First-principles data

* B2 ScRu (Pm-3m): PBEsol θD from the mean sound velocity 363.6 K
* Al2InN3 (P3m1): PBEsol θD from the mean sound velocity 607.1 K
* alpha-MoB2 (P6/mmm), at 10 GPa: PBEsol θD from the mean sound velocity 796.4 K [measured: MoB2 (phase not stated) at ambient pressure: Debye temperature 534 K (calorimetric, low temperature, acoustic modes only convention, low-temperature heat capacity)]
* B1 scandium monoselenide: r2SCAN θD from the mean sound velocity 361.9 K